Simulation summary

compound	symmetry	case	functional	result
trigonal Co$_{5}$Ni$_{4}$Pd	P3m1	-2.25% biaxial strain in the (0001) plane, other dimensions held	PBEsol	net spin moment 1.09 μB per atom
tetragonal ordered MnSe$_{0.25}$Te$_{0.75}$	P4mm	+1% biaxial strain in the (001) plane, other dimensions held	r²SCAN+rVV10	net spin moment 0.00 μB per atom
trigonal C$_{8}$HfSi$_{7}$	P3m1	-	LDA	calculated density 4.533 g/cm^3; mean nearest-neighbour (NN) spacing 1.897 angstrom; a-axis length 3.107 angstrom; cell length c 20.65 angstrom; average Hf-site bond length (4 nearest neighbors) 2.085 angstrom
trigonal Hf$_{2}$N$_{2}$Se	P-3m1	-	r2SCAN	electron effective mass 0.42 m_0